SevenNet-0 (machine-learned potential) run on hcp Ta finished: lowest optical-branch frequency at the BZ center (negative for an imaginary mode) = 43.50 cm⁻¹
PBE+rVV10L run on AlBN2 [P3m1, #156] finished: lowest optical-branch frequency at the BZ center (negative for an imaginary mode) = 302.9 cm⁻¹
CHGNet 0.3.0 (machine-learned potential) run on Mg2HgCo3O6 [P3m1] finished: lowest optical-branch frequency at the BZ center (negative for an imaginary mode) = -58.13 cm⁻¹
r2SCAN+D4 run on WZ AsIn, -4.5% (0001) biaxial strain finished: lowest optical-branch frequency at the BZ center (negative for an imaginary mode) = 36.60 cm⁻¹
GFN1-xTB (tight binding) run on GeSi2 [P3m1, #156], -2.4% (11-20) biaxial strain, out-of-plane dimension fixed finished: lowest optical-branch frequency at the BZ center (negative for an imaginary mode) = 56.54 cm⁻¹
PET-OMat-S+D3(BJ) (machine-learned potential) run on InSb3Se2Te4 [Pm, #6] finished: lowest optical-branch frequency at the BZ center (negative for an imaginary mode) = 48.84 cm⁻¹
LDA run on ordered W0.5Mo0.5O3 [P4/mmm, #123] finished: lowest optical-branch frequency at the BZ center (negative for an imaginary mode) = -308.1 cm⁻¹
PBEsol run on In2GaN2As [Imm2] finished: lowest optical-branch frequency at the BZ center (negative for an imaginary mode) = 86.88 cm⁻¹